Calculated properties

| Compound | Symmetry | System | Functional | Remark | Result |
|---|---|---|---|---|---|
| TaSi₂ | #139 | - | r2SCAN | - | energy of the highest-frequency phonon mode 45 meV |
| Ba(OH)Cl | #62 | - | r2SCAN | - | average frequency weighted by the Ba partial VDOS 89 cm-1; average frequency weighted by the O partial VDOS 305 cm-1; average frequency weighted by the H partial VDOS 1623 cm-1; average frequency weighted by the Cl partial VDOS 139 cm-1 |
| enargite-type Cu₃SbS₄ | - | at T = 300 K | r2SCAN | - | cubic anharmonic force as a percentage of the harmonic force at classical thermal displacements 25; 100 × τ_4ph⁻¹/τ_total⁻¹ for heat-carrying modes 17; Wigner coherence term as a percentage of total κ_L 4 |
| PtF₄ | #43 | at T = 600 K | r2SCAN | - | median mean free path of heat carriers 12 nm; median speed of heat-carrying phonons 1.7 km s⁻¹; median τ_ph (heat carriers) 5.8 ps |
| elpasolite Cs₂NaLaCl₆ | #225 | hole-type charge carriers | r2SCAN with spin–orbit coupling | - | Seebeck coefficient α for a doping density of 1e+18/cm³ at 600 K 805 uV/K; Seebeck coefficient α for a doping density of 1e+19/cm³ at 600 K 607 uV/K; Seebeck coefficient α for a doping density of 1e+20/cm³ at 600 K 408 uV/K; Seebeck coefficient α for a doping density of 1e+21/cm³ at 600 K 209 uV/K |
| Sr7Bi3O2 | I4/mmm | - | r2SCAN+rVV10 | - | avg. on-site spring constant k of Sr 69 N/m; avg. on-site spring constant k of Bi 62 N/m; avg. on-site spring constant k of O 80 N/m |
| BaTaVO6 | P3 | - | HSE06 | - | optical permittivity ε_opt 3.94; refractive index 1.98; birefringence Δn 0.321; below-gap reflectance 0.109; electronic dipole polarizability 15.7 Å³ per formula unit |
| CuMg₂(PO₄)₂ | #2 | at T = 600 K | r2SCAN | - | phononic part of the thermal conductivity 5.9 W/(m·K); k_L (no isotope scattering) 5.9 W/(m·K); lattice thermal conductivity at a crystallite size of 100 nm 4.5 W/(m·K); lattice thermal diffusivity 1.8 mm²/s; heat capacity at constant volume (C_v) 3.26 MJ/(m³ K); heat-capacity-weighted relative anharmonic linewidth (% of phonon frequency) 2.7 |
| low-BaSi₂O₅ | - | - | r2SCAN | without LO-TO splitting | ω_max(Γ) 1175 cm-1 |
| YMgCuP₂ | #156 | - | r2SCAN | - | strongest IR peak position 342 cm-1; I_IR of the strongest band 824 km/mol; total intensity of the IR-active modes 2854 km/mol; ω_LO,max 407 cm-1 |
| BaAgAuGeS4 | C2 | at 300 K | r2SCAN+rVV10 | - | intragranular κ_lat along the a axis (grain size 100 nm) 0.78 W/(m·K); b-axis lattice thermal conductivity of a single 100 nm grain 0.60 W/(m·K); intragrain lattice thermal conductivity along c for a grain size of 100 nm 1.0 W/(m·K) |
| Cu₂WO₄ | #2 | electrons in the conduction band | HSE06 with spin–orbit coupling | The electrons are so heavy that they may hop rather than move in bands, which the calculation assumes | maximum power factor divided by relaxation time at room temperature 7.0 ×10¹⁰ W/(m K² s); maximum power factor divided by relaxation time at 600 K 10 ×10¹⁰ W/(m K² s); maximum power factor divided by relaxation time at 900 K 11 ×10¹⁰ W/(m K² s) |
| TbMoO₄Cl | #12 | - | r2SCAN | - | highest phonon frequency ω_max 1002 cm-1; highest long-wavelength LO phonon frequency ω_LO 1001 cm-1; arithmetic mean of the phonon frequencies 332 cm-1; θ_D (from mean phonon frequency) 636 K; maximum phonon gap 341 cm-1; phonon zero-point energy E_ZP 61.7 meV atom⁻¹ |
| KZn₄SbO₇ | #186 | - | r2SCAN | - | average frequency weighted by the K partial VDOS 114 cm-1; average frequency weighted by the Zn partial VDOS 194 cm-1; average frequency weighted by the Sb partial VDOS 233 cm-1; average frequency weighted by the O partial VDOS 440 cm-1 |
| Y₃MoO₆ | #148 | - | r2SCAN+U | without LO-TO splitting | ω_max(Γ) 634 cm-1 |
| half-Heusler MgCuSn | - | - | PBEsol with spin–orbit coupling | - | plasma frequency 6.9 eV; rms Fermi velocity 1.02 ×10⁶ m/s; logarithmic average phonon frequency ω_log 15 meV; root-mean-square phonon energy ħω_2 weighted by electron–phonon coupling 19 meV; λ⟨ω²⟩ 91 meV²; median phonon energy weighted by α²F(ω)/ω 17 meV |